Computed values

Compound & Symmetry & Theory & net magnetization [μB per atom] \\
\hline
GeS4SeZr2 & R3m, no. 160 & HSE06 hybrid DFT & 0.00 \\
Nb3Se2 & I4/mmm, no. 139 & optB86b-vdW & 0.00 \\
F4NaTl & I41/amd, no. 141 & r2SCAN+rVV10 & 0.00 \\
LiNa3Nb4O12 & R-3, no. 148 & GGA-PBEsol & 0.00 \\